DFT (PBEsol) predicts that Cd2Mg3ZnTe6 (space group P1) has a polycrystalline longitudinal elastic wave velocity v<sub>l</sub> of 3.484 km s⁻¹, a transverse acoustic velocity v<sub>T</sub> in polycrystalline form of 1.698 km s⁻¹ and a θ<sub>D</sub>^el of 177.6 K.
DFT (PBEsol) gives Nb<sub>2</sub>TaMo<sub>3</sub> intermetallic (space group P2/m, #10) a polycrystalline longitudinal elastic wave velocity v<sub>l</sub> of 5.562 km s⁻¹, a transverse acoustic velocity v<sub>T</sub> in polycrystalline form of 2.702 km s⁻¹ and a θ<sub>D</sub>^el of 356.4 K.
DFT (PBEsol) predicts that TaNbW<sub>8</sub>Mo<sub>2</sub> intermetallic (space group Cm, #8) (remark: doubtful: it relaxed to a cell whose proportions differ from the given one's by over 8%) has a polycrystalline longitudinal elastic wave velocity v<sub>l</sub> of 5.303 km s⁻¹, a transverse acoustic velocity v<sub>T</sub> in polycrystalline form of 2.835 km s⁻¹ and a θ<sub>D</sub>^el of 375.1 K.
DFT (PBEsol) gives CaMgSc<sub>4</sub>In<sub>6</sub> intermetallic (space group C2/m, #12) a polycrystalline longitudinal elastic wave velocity v<sub>l</sub> of 4.238 km s⁻¹, a transverse acoustic velocity v<sub>T</sub> in polycrystalline form of 2.334 km s⁻¹ and a θ<sub>D</sub>^el of 273.9 K.
vdW-DF2 gives SiGeN2 (space group Pmn21) a polycrystalline longitudinal elastic wave velocity v<sub>l</sub> of 7.325 km s⁻¹, a transverse acoustic velocity v<sub>T</sub> in polycrystalline form of 4.208 km s⁻¹ and a θ<sub>D</sub>^el of 570.5 K.
PET-OMAD-S (machine-learned potential) predicts that ScYAuAg intermetallic (space group F-43m, #216) has a polycrystalline longitudinal elastic wave velocity v<sub>l</sub> of 3.702 km s⁻¹, a transverse acoustic velocity v<sub>T</sub> in polycrystalline form of 1.656 km s⁻¹ and a θ<sub>D</sub>^el of 202.2 K.
DFT (PBEsol) predicts that the scandium platinum bismuth antimonide Sc<sub>4</sub>Pt<sub>4</sub>BiSb<sub>3</sub> (space group P-43m, #215) has a polycrystalline longitudinal elastic wave velocity v<sub>l</sub> of 4.438 km s⁻¹, a transverse acoustic velocity v<sub>T</sub> in polycrystalline form of 2.369 km s⁻¹ and a θ<sub>D</sub>^el of 284.3 K.
DFT (PBEsol) predicts that Fe<sub>2</sub>Pt<sub>3</sub>Ni intermetallic (space group C2/m, #12) has a polycrystalline longitudinal elastic wave velocity v<sub>l</sub> of 4.827 km s⁻¹, a transverse acoustic velocity v<sub>T</sub> in polycrystalline form of 2.532 km s⁻¹ and a θ<sub>D</sub>^el of 356.2 K.
DFT (PBEsol) gives AlGa3PAsSb2 (space group Pm) a polycrystalline longitudinal elastic wave velocity v<sub>l</sub> of 4.731 km s⁻¹, a transverse acoustic velocity v<sub>T</sub> in polycrystalline form of 2.695 km s⁻¹ and a θ<sub>D</sub>^el of 305.5 K.
MACE-MPA-0 (machine-learned potential) gives Nb<sub>3</sub>AsN (space group Pm-3m, #221) a polycrystalline longitudinal elastic wave velocity v<sub>l</sub> of 6.171 km s⁻¹, a transverse acoustic velocity v<sub>T</sub> in polycrystalline form of 2.055 km s⁻¹ and a θ<sub>D</sub>^el of 280.1 K.
DFT (PBEsol) predicts that the cesium potassium platinum selenide CsKPt<sub>3</sub>Se<sub>4</sub> (space group Fmm2, #42) has a polycrystalline longitudinal elastic wave velocity v<sub>l</sub> of 1.947 km s⁻¹, a transverse acoustic velocity v<sub>T</sub> in polycrystalline form of 0.975 km s⁻¹ and a θ<sub>D</sub>^el of 107.8 K.
HSE12s predicts that Be2Cd3STe4 (space group Imm2) has a polycrystalline longitudinal elastic wave velocity v<sub>l</sub> of 3.867 km s⁻¹, a transverse acoustic velocity v<sub>T</sub> in polycrystalline form of 2.086 km s⁻¹ and a θ<sub>D</sub>^el of 230.1 K.
DFT (PBEsol) predicts that TiMnRhSn intermetallic (space group F-43m, #216) has a polycrystalline longitudinal elastic wave velocity v<sub>l</sub> of 5.976 km s⁻¹, a transverse acoustic velocity v<sub>T</sub> in polycrystalline form of 3.218 km s⁻¹ and a θ<sub>D</sub>^el of 439.2 K.
DFT (PBEsol) predicts that W<sub>2</sub>NbC<sub>2</sub>Si (space group Amm2, #38) has a polycrystalline longitudinal elastic wave velocity v<sub>l</sub> of 5.842 km s⁻¹, a transverse acoustic velocity v<sub>T</sub> in polycrystalline form of 2.780 km s⁻¹ and a θ<sub>D</sub>^el of 402.4 K.
DFT (PBEsol) predicts that Au<sub>2</sub>Ag<sub>8</sub>InSn intermetallic (space group Cm, #8) has a polycrystalline longitudinal elastic wave velocity v<sub>l</sub> of 3.600 km s⁻¹, a transverse acoustic velocity v<sub>T</sub> in polycrystalline form of 1.584 km s⁻¹ and a θ<sub>D</sub>^el of 204.6 K.
DFT (PBEsol) predicts that the tantalum gallium carbide Ta<sub>2</sub>GaC (space group R-3m, #166) has a polycrystalline longitudinal elastic wave velocity v<sub>l</sub> of 4.777 km s⁻¹, a transverse acoustic velocity v<sub>T</sub> in polycrystalline form of 2.397 km s⁻¹ and a θ<sub>D</sub>^el of 330.8 K.
DFT (PBEsol) gives Y<sub>2</sub>TiIn<sub>2</sub> intermetallic (space group Immm, #71) a polycrystalline longitudinal elastic wave velocity v<sub>l</sub> of 4.372 km s⁻¹, a transverse acoustic velocity v<sub>T</sub> in polycrystalline form of 2.365 km s⁻¹ and a θ<sub>D</sub>^el of 267.9 K.
DFT (PBEsol) predicts that Mg<sub>2</sub>Zn<sub>4</sub>S<sub>2</sub>TeSe<sub>3</sub> (space group C2, #5) has a polycrystalline longitudinal elastic wave velocity v<sub>l</sub> of 4.540 km s⁻¹, a transverse acoustic velocity v<sub>T</sub> in polycrystalline form of 2.309 km s⁻¹ and a θ<sub>D</sub>^el of 269.6 K.
DFT (PBEsol) gives Rh<sub>2</sub>Co<sub>3</sub>Ni intermetallic (space group C2/m, #12) a polycrystalline longitudinal elastic wave velocity v<sub>l</sub> of 6.162 km s⁻¹, a transverse acoustic velocity v<sub>T</sub> in polycrystalline form of 3.387 km s⁻¹ and a θ<sub>D</sub>^el of 495.9 K.
DFT (PBEsol) gives CuPdIn (space group C2/m) a polycrystalline longitudinal elastic wave velocity v<sub>l</sub> of 4.242 km s⁻¹, a transverse acoustic velocity v<sub>T</sub> in polycrystalline form of 1.836 km s⁻¹ and a θ<sub>D</sub>^el of 248.1 K.
DFT (PBEsol) gives Ba4Sr2Te5S (space group Cm) a polycrystalline longitudinal elastic wave velocity v<sub>l</sub> of 3.473 km s⁻¹, a transverse acoustic velocity v<sub>T</sub> in polycrystalline form of 1.977 km s⁻¹ and a θ<sub>D</sub>^el of 194.5 K.
PET-OMat-S (machine-learned potential) predicts that MgCu4Tl (space group F-43m) has a polycrystalline longitudinal elastic wave velocity v<sub>l</sub> of 3.720 km s⁻¹, a transverse acoustic velocity v<sub>T</sub> in polycrystalline form of 1.836 km s⁻¹ and a θ<sub>D</sub>^el of 248.5 K.
PET-OMAD-S (machine-learned potential) predicts that Ta<sub>3</sub>Mo<sub>5</sub> intermetallic (space group Im-3m, #229) has a polycrystalline longitudinal elastic wave velocity v<sub>l</sub> of 4.963 km s⁻¹, a transverse acoustic velocity v<sub>T</sub> in polycrystalline form of 2.332 km s⁻¹ and a θ<sub>D</sub>^el of 309.7 K.
DFT (PBEsol) gives Ga<sub>2</sub>BAs<sub>2</sub>Sb (space group Imm2, #44) a polycrystalline longitudinal elastic wave velocity v<sub>l</sub> of 5.159 km s⁻¹, a transverse acoustic velocity v<sub>T</sub> in polycrystalline form of 3.073 km s⁻¹ and a θ<sub>D</sub>^el of 367.8 K.